tetragonal LiAgGa₂ in P4/mmm, tetragonal was studied in r²SCAN+rVV10, where its ρ equals 6.74 g/cm^3, its energy above the convex hull of competing phases equals 58 meV/atom, its cohesive energy per atom equals 2.87 eV/atom and its Fermi-level density of states equals 0.28 per eV per atom.

a (001)-oriented tetragonal MnAl₂Si surface in P4₂nm, tetragonal (spin polarisation off) was studied in r2SCAN (remark: may be polar), where its surface energy per unit area equals 1.80 J/m².

monoclinic AgCdInSe₃ in Cm, monoclinic (start: HSE06) was studied in G0W0 from HSE06, where its lowest direct HSE06+G0W0 bandgap equals 1.02 eV and its G0W0 offset of the lowest direct gap above the band gap (HSE06 starting point) equals 0.00 eV.

Within r2SCAN, tetragonal Pd₄Cu in I4/mmm, tetragonal (remark: the magnetic order is undecided) is found to have a highest magnetic moment on any atom of 0.35 Bohr magnetons, a μ0M of 0.18 T, a Fermi-level spin polarization magnitude of 63 % and an E(lowest non-FM order) − E(FM) of 1 meV per magnetic atom.